Simulation summary

We ran r²SCAN on Ag2Al2Ga (P2/m) and found that its formation energy is 0.13 eV per atom.
When WTiZr2S8 (C2/m) is calculated with PET-MAD-S 1.6 (machine-learned potential), the formation energy is -1.40 eV per atom.
When AgMgSn2Sr (I-4m2) is calculated with AM05, the formation energy is -0.43 eV per atom.
We ran PET-OMat-S (machine-learned potential) on Al2As4In3Sb (Imm2) and found that its formation energy is -0.26 eV per atom.
When Au2Mn (I4/mmm) is calculated with r²SCAN+rVV10, the formation energy is -0.32 eV per atom.
When I6InNaSr2 (R3) is calculated with PBEsol+D3 (remark: doubtful: it includes the strain energy of another functional's geometry), the formation energy is -1.61 eV per atom.
When Na2LiTaS4 (P-42m) is calculated with HSE06, the formation energy is -1.25 eV per atom.
We ran r²SCAN+SOC on Au7Sn (Fm-3m) and found that its formation energy is 0.02 eV per atom.